K2AcIO6 [Fm-3m] by r2SCAN meta-GGA → Bader partial charge averaged over K sites 0.86 e, Bader partial charge averaged over Ac sites 2.33 e, Bader partial charge averaged over I sites 3.67 e, Bader partial charge averaged over O sites -1.29 e
LaAmO4 [R-3m] by r2SCAN meta-GGA → absolute local spin moment on Am including SOC 3.95 μ_B, total spin magnetization with SOC 3.86 μB per formula unit
V3O7 [C2/c] by r2SCAN+U → μ_0M 0.095 T
Sr2Ir4InGa3 [P-4m2] by r2SCAN meta-GGA → density of electronic states at ε_F 0.38 per eV per atom